harmonic transition-state theory on rev-vdW-DF2 gives the reaction BH2OH* → BHOH* + H* on Ru(0001) (remark: this method missed its lab check on barriers) a log10 of the reaction probability per gas-surface collision at 300 °C of 0.0.
harmonic transition-state theory on RPBE//rev-vdW-DF2 predicts that the reaction MoH2Cp2* → MoHCp2* + H* on Mo(110) precovered with 11.4 NH per nm² (1.75 nm² of surface per periodic cell) (remark: may be too fast, as any rise to the separated fragments isn't counted) has a log10 of the reactive sticking probability at 300 °C, assuming no blocking by the layer of -31.7.
harmonic transition-state theory on rev-vdW-DF2 gives the reaction Rh(acac)(cod)* → Rh(acac)* + cod* on Rh(111) precovered with 10.2 Si per nm² (1.57 nm² cell, acac: acetylacetonate, cod: 1,5-cyclooctadiene) (remark: this method missed its lab check on clean surfaces' barriers; the barrier may be far too high, as the path may not begin at the reactant's lowest pose; the surface itself rearranges; only an estimate, as no saddle converged; may be too fast, as any rise to the separated fragments isn't counted) a log10 of the reaction probability per gas-surface collision at 300 °C of 0.0.